Simulation summary

DD-PBE0 on HSE06 geometries run on β-Ga2O3 in C2/m, N on O's site next to Zn on Ga's site, charge +3, spin 1/2, on the Ga site with 4 O at a mean 1.84 Å and the O site with 3 Ga at a mean 1.91 Å, about Cs symmetry, nucleus: O with 3 Ga at 1.81 to 1.95 Å, 3.04 Å from the atom with the most spin finished: isotropic ¹⁷O hyperfine coupling a = -3.67 MHz, axial ¹⁷O hyperfine coupling b (A∥ = a + 2b) = -1.56 MHz, quadrupole coupling eQVzz/h of ¹⁷O = 6.67 MHz, net spin on the atom (in its Voronoi cell) = 0.005 electrons
optB88-vdW//rev-vdW-DF2 run on atomic nitrogen overlayer on the rhodium (100) surface, lateral cell area: 1.16 nm² finished: mean formation energy per adsorbate (0.9 per nm², against N2(g)) = -0.50 eV, mean formation energy per adsorbate (3.4 per nm², against N2(g)) = -0.50 eV, mean formation energy per adsorbate (5.2 per nm², against N2(g)) = -0.47 eV, mean formation energy per adsorbate (6.9 per nm², against N2(g)) = -0.47 eV, mean formation energy per adsorbate (7.7 per nm², against N2(g)) = -0.31 eV
BEEF-vdW on rescaled rev-vdW-DF2 geometries run on single substitutional Ti impurity in the surface plane of Mo(111) (remark: the same calculation in rev-vdW-DF2 missed its lab check on pure metals) finished: substitution energy (Ti taken from solid Ti, Mo returned to solid Mo) = -0.76 eV, segregation energy (from the like site 5.2 Å deep, negative if this site is favored) = -0.20 eV
r2SCAN run on amorphous In-Ga-Zn oxide (In:Ga:Zn = 5:1:3), Zn atom (bonded to 5 O; 3.36 Å from the defect) at an O vacancy holding one H (charge +1; as H on metal; the missing O was bonded to 1 In, 1 Ga and 1 Zn; nearest metals Ga at 1.7 Å, Zn at 1.8 Å, In at 2.3 Å, Zn at 3.4 Å and In at 3.5 Å) (remark: such values missed their lab check; a learned potential made the glass) finished: quadrupole coupling C_Q of ⁶⁷Zn = 16.9 MHz, field-gradient asymmetry η = 0.75
r2SCAN+rVV10 run on a shorted capacitor of wurtzite AlN (0001) between Ti-ended TiN(111) electrodes, 8 cation planes thick, rock-salt TiN strained to fit the film, abrupt single-domain model, with 2/3 N added for each outermost cation at its top interface, polarized away from the top interface (remark: not checked against measurements) finished: mean out-of-plane polar cation-anion offset in the bulk = 0.59 Å
r2SCAN run on amorphous In-Ga-Zn oxide (In:Ga:Zn = 1:2:1), In atom (with a share of the trapped electrons; neighbours O at 2.16, 2.24, 2.26, 2.48 and 2.49 Å; nearest metal Ga at 2.72 Å; 2.92 Å from the defect) at interstitial H (charge -1; as a hydroxyl; nearest metals Ga at 2.3 Å, Ga at 2.4 Å, In at 2.5 Å, Ga at 2.6 Å and In at 2.9 Å) (remark: not checked against measurements; a learned potential made the glass; metals trap two of the electrons, and in HSE06 such forms are almost never as stable as charge +1; includes a lasting rearrangement of the glass; without the cell's charged background, about 0.2 eV higher per unit of positive charge; with the core hole its sign may differ) finished: initial-state In 1s binding-energy shift (relative to its element's mean in the defect-free film) = 0.44 eV, initial-state In 1s binding-energy shift (relative to the same atom without the defect) = 0.49 eV
r2SCAN ΔSCF on r2SCAN+rVV10 geometries run on bare (0001)-oriented cobalt surface, O atom (in C11H10Co2O5; bonded to C, and to Co of the surface; one of 3 alike) of the adsorbed product of the step CCTBA → CO* + C11H10Co2O5* (CCTBA dissociates at its Co-C bond), adsorbed at an areal density of 1.19/nm² (remark: not checked against measurements; the product may have lower forms) finished: core-level O 1s binding-energy shift (relative to O bonded to C in gaseous CCTBA, after adding the adsorbate-free surface's work function) = -3.42 eV, initial-state part of the O 1s shift (relative to O bonded to C in gaseous CCTBA, after adding the adsorbate-free surface's work function) = -0.47 eV, final-state (screening) part of the O 1s shift (relative to O bonded to C in gaseous CCTBA, after adding the adsorbate-free surface's work function) = -2.95 eV
r2SCAN+rVV10 run on shorted capacitor of polar (Pca21) Hf0.5Zr0.5O2 (001) on Ti-ended TiN(111) and under RuAl(110), 8 cation planes thick, ordered alloy, rock-salt TiN and CsCl-type RuAl strained to fit the film, abrupt single-domain model, polarization counted from cubic fluorite, polarized toward the top interface, planes counted from the interface that the polarization points away from (remark: not checked against measurements) finished: density of states at the Fermi level in cation plane 7 = 0.0048 per eV per cation, density of states at the Fermi level in cation plane 8 = 0.090 per eV per cation
r2SCAN+rVV10 run on bare (110)-oriented tungsten surface, surface W atom (bonded to 10 W, and to O of the adsorbate; 0.1 Å above the adsorbate-free surface's top heavy atom; one of 3 alike) beside reacted Si(nPr)(OMe)3 (split into C5H13O2Si (on W) and CH3O (on W)), adsorbed at an areal density of 0.67/nm² (remark: other products may be lower) finished: shortest bond length W-W = 2.72 Å, longest bond length W-W = 3.20 Å, bond length W-O (to the adsorbate) = 2.18 Å
r2SCAN on r2SCAN+rVV10 geometries run on pristine AlN(10-10), surface N atom (bonded to 4 Al; 0.1 Å below the adsorbate-free surface's top heavy atom) beside the adsorbed product of the step TiCl4 → TiCl3* + Cl*, adsorbed at an areal density of 1.08/nm² (remark: the product may have lower forms) finished: Bader charge of N (ground state) = -2.38 e, Bader charge of N (with the core hole, counting its charge) = -1.75 e
ωB97M-V/SMD//B3LYP-D4 run on Si-H cleavage, SiH2(GeH3)-H cluster for SiGe, HF2⁻ with NH4⁺, aqueous, explicit solvation by 3 extra waters, 1 molar etchant in preassociated form, associative channel (remark: this method missed its lab check; the change with temperature is unreliable) finished: Gibbs energy barrier at 80 °C (largest rise from the reactants or any minimum reached first) = 85.9 kJ/mol, log10 of the Eyring rate per bond in s⁻¹ (80 °C, 1 mol/L of preassociated etchant) = 0.2
PW6B95-D3(BJ)//ωB97X-D3(BJ) run on insertion channel of the gas-phase GeH2 + SiH2Cl2 reaction leading to GeH3SiHCl2 finished: reaction enthalpy at 298 K = -170.7 kJ/mol
LDA on r2SCAN+rVV10 geometries run on a free-standing (100) film of 6 cation layers cut from antipolar orthorhombic (Pbca) HfO2, indexed on a 10.0 × 5.2 × 5.0 Å cell, with 1 × (O replaced by NH) on each face per 26 Å² cell (remark: not checked against measurements; the bare film is only metastable) finished: energy change from the bare film (per O replaced by NH, taking up NH3 and giving off H2O, negative if favorable) = 1.314 eV
r2SCAN run on GeTe in R3m, no. 160, polar rhombohedral structure, in compression along [2-1-10], other stresses relaxed (remark: on a k-mesh that may miss the band edges) finished: calculated band gap (at 0% compressive strain) = 0.59 eV, calculated band gap (at 0.8% compressive strain) = 0.52 eV, calculated band gap (at 2% compressive strain) = 0.41 eV, calculated band gap (at 4% compressive strain) = 0.26 eV, calculated band gap (at 6% compressive strain) = 0.19 eV, calculated band gap (at 8% compressive strain) = 0.16 eV
harmonic transition-state theory on RPBE//rev-vdW-DF2 run on loss of CH3CH(CH2)CH3 from cyclopentadienyl Al(CH3CH(CH2)CH3)2(Cp)* to give Al(CH3CH(CH2)CH3)(Cp)* and CH3CH(CH2)CH3* on the Al termination of NiAl(100) finished: log10 of the reaction probability per collision from the gas (300 °C) = -8.4
r2SCAN+rVV10 run on Mg/W co-doped tetragonal HfO2 (P42/nmc) with 6.25% Mg and 6.25% W on the cation sites, fully relaxed, single Hf28Mg2W2O64 SQS (remark: the tetragonal cell is distorted, and is tetragonal only on average) finished: density = 10.053 g/cm³, effective polar phonon frequency = 207 cm-1
PBE0-D3(BJ) on r2SCAN+rVV10 geometries run on amorphous GeO2, reaction Ge-O + CH3OH → Ge-OCH3 + H-O of one molecule with one Ge-O bond, at one 1.77 Å bond picked for a low transition state, with the attacked Ge bonded to 4 O, and the leaving O to 2 Ge at an angle of 124° to the bond (remark: barely checked against measurements; a learned potential made the glass; probably about 0.2 eV too low, to judge by coupled cluster on molecules) finished: transition-state energy (relative to the free gas and the empty glass) = -0.07 eV
LAK with a full core hole on r2SCAN geometries run on amorphous oxide of In and Zn in the atomic ratio 1:2, O atom (neighbours Zn at 2.02 Å (which has 4 O), Zn at 2.06 Å (4 O), Zn at 2.08 Å (4 O), In at 2.13 Å (5 O); 2.32 Å from the defect) at an O vacancy (charge +2; the missing O was bonded to 3 In and 2 Zn; nearest metals Zn at 2.2 Å, In at 2.4 Å, In at 2.4 Å, Zn at 2.4 Å and In at 2.6 Å), 1 eV broadening applied, energy calibrant: measured ZnO peak (remark: such values missed their lab check; a learned potential made the glass) finished: onset of the O K-edge absorption (where the cross-section reaches 0.25 Mb) = 531.61 eV, centroid of the O K-edge absorption (over 528 to 548 eV) = 538.46 eV, peak energy of the O K-edge absorption (1st of 2 peaks) = 533.7 eV, peak energy of the O K-edge absorption (2nd of 2 peaks) = 544.7 eV
r2SCAN run on amorphous oxide of In and Ga in the atomic ratio 1:5, Ga atom (bonded to 4 O; 3.99 Å from the defect) at an O vacancy (charge 0; the missing O was bonded to 3 Ga; nearest metals Ga at 1.5 Å, Ga at 1.8 Å, Ga at 2.4 Å, Ga at 2.9 Å and In at 3.6 Å) (remark: not checked against measurements; a learned potential made the glass; with the core hole its sign may differ) finished: initial-state Ga 1s binding-energy shift (relative to its element's mean in the defect-free film) = -0.34 eV, initial-state Ga 1s binding-energy shift (relative to the same atom without the defect) = -0.05 eV
r2SCAN+rVV10 run on Zr-alloyed RP Sr5Ti4O13 (2 Ti → Zr per 2 f.u.), lowest arrangement found, stress-free, space group Cc (remark: not checked against measurements) finished: effective coordination number of Ti = 5.9, largest displacement of Ti from its ideal site = 0.16 Å, mean bond length of Zr = 2.066 Å, shortest bond of Zr = 2.045 Å, effective coordination number of Zr = 5.9, largest displacement of Zr from its ideal site = 0.02 Å
PBEsol on HSE06 geometries run on hexagonal GaN, Mn(Ga)-In(Ga) pair, charge -1, spin 5/2, about Cs symmetry, nucleus: Ga with 4 N at 1.90 to 1.96 Å, 3.16 Å from the atom with the most spin, mean of 2 alike (remark: the isotropic part lacks core polarization) finished: isotropic ⁶⁹Ga hyperfine coupling a = 10.8 MHz, axial ⁶⁹Ga hyperfine coupling b (A∥ = a + 2b) = 0.57 MHz
HISS run on interstitial O atom in the vicinity of the a-ZrO2/a-Al2O3 interface, at a depth of 0.9 Å in amorphous Al2O3 from interface 1, bonded to 2 Al + 1 Zr for q = +2 and to 3 Al for q = -2 (remark: one site in one model; the defect moves or rebonds away from this site; not converged with the cell's size; its depth differs with its charge; the same calculation in HSE06 missed its lab check) finished: transition level above valence band of amorphous ZrO2 (0/-2) = 2.73 eV
HSE06 ΔSCF on r2SCAN+rVV10 geometries run on bare In0.5Ga0.5As(110), surface Ga atom (bonded to 3 As, and to O of the adsorbate; 0.6 Å below the adsorbate-free surface's top heavy atom) beside intact adsorbed H2O, coverage 0.69 per nm² (remark: its lab check passed, but had no case like this; the alloy is an ordered stand-in) finished: core-level Ga 2p3/2 binding-energy shift (relative to the substrate's own line) = 0.18 eV
ωB97X-D3(BJ) run on gaseous Zr(SiMe3)(OMe)3⁻, doublet, anion of: trimethoxo(trimethylsilyl)zirconium (remark: the ion is at best metastable) finished: Zr-Si distance = 2.753 Å, shortest Zr-O distance (center to ligand) = 2.000 Å, longest Zr-O distance (center to ligand) = 2.010 Å, smallest O-Zr-O angle = 105 degrees, largest O-Zr-O angle = 139 degrees, smallest O-Zr-Si angle = 89 degrees
r2SCAN run on amorphous Ga-Zn oxide (Ga:Zn = 5:1), O atom (bonded to 3 Ga; 2.21 Å from the defect) at an O vacancy (charge +2; the missing O was bonded to 4 Ga; nearest metals Ga at 2.0 Å, Ga at 2.1 Å, Ga at 2.3 Å, Ga at 2.4 Å and Ga at 3.6 Å) (remark: not checked against measurements; a learned potential made the glass; without the cell's charged background, about 0.2 eV higher per unit of positive charge; with the core hole its sign may differ) finished: initial-state O 1s binding-energy shift (relative to its element's mean in the defect-free film) = 0.95 eV, initial-state O 1s binding-energy shift (relative to the same atom without the defect) = 1.04 eV
RPBE on r2SCAN geometries run on substitutional titanium on an nickel site in a-Ni55W45, averaged over sites (remark: not checked against measurements; a learned potential made the glass; only 1 site gave a value; sites were chosen for an easy hop of the host's atom) finished: barrier to hop into a neighbouring Ni vacancy = 0.06 eV
DD-PBE0 on HSE06 geometries run on θ-Al2O3, Si(Al)-Mg(Al) pair, charge +1, spin 1/2, on the Al site with 4 O at a mean 1.77 Å and the Al site with 6 O at a mean 1.93 Å, about C1 symmetry, nucleus: Si with 4 O at 1.62 to 1.67 Å, part of the defect, 4.38 Å from the atom with the most spin (remark: HSE06, which gave the structure, may spread the hole too far) finished: net spin on the atom (in its Voronoi cell) = 0.000 electrons
LAK on r2SCAN geometries run on amorphous oxide of In and Zn in the atomic ratio 5:1, In atom (bonded to 5 O; 2.26 Å from the defect) at an O vacancy with one H 4.1 Å away (charge +1; as H on metal; the missing O was bonded to 4 In; the metals nearest to the vacant site are In at 2.2 Å, In at 2.3 Å, In at 2.5 Å, In at 2.7 Å and Zn at 2.9 Å) (remark: such values missed their lab check, which had only other elements; a learned potential made the glass) finished: quadrupole coupling C_Q of ¹¹⁵In = -195 MHz
PBEsol on rescaled r2SCAN geometries run on NiSi in Pnma, no. 62, Al_Si–N_Ni pair with N off-center, MnP structure, 96-atom host supercell (remark: not checked against measurements; may include binding to the vacancy beside N; the interaction reaches far, so further shells and periodic images may matter) finished: binding energy (of the most stable configuration found, positive if they attract) = 0.375 eV
rev-vdW-DF2 run on the reaction NH3* → NH2* + H* on Ir(211) precovered with 1.6 (MeCp) per nm², 1.82 nm² cell (remark: this method missed its lab check on clean surfaces' barriers; the clean surface's cell may differ in width) finished: energy of the transition state less that on the clean surface, both relative to the gas = 0.31 eV
PBEsol run on NbN in Fm-3m, no. 225, [111] compression with full transverse and shear relaxation (remark: in r2SCAN the structure is unstable, or nearly so, even before it's strained) finished: true compressive stress (at 0.8% compressive strain) = 1.57 GPa, true compressive stress (at 2% compressive strain) = 4.23 GPa, true compressive stress (at 4% compressive strain) = 10.0 GPa, true compressive stress (at 6% compressive strain) = 16.6 GPa, true compressive stress (at 8% compressive strain) = 22.2 GPa, true compressive stress (at 10% compressive strain) = 27.5 GPa
r2SCAN+rVV10 run on OH-terminated α-cristobalite SiO2(101) with 4.9 single Si-OH groups per nm², band of the Si-O stretch of OH bonded to Si (mixed with the bend of OH bonded to Si; motion of the slab's own bonds; 5 modes per cell) at the reacting site before the step O-H* + Ru(EtCp)(dmpd) → O-Ru(EtCp)* + Hdmpd (dmpd = 2,4-dimethylpentadienyl), A_cell = 1.6 nm² (remark: not checked against measurements) finished: infrared intensity (per cell, field normal to the surface) = 370 km/mol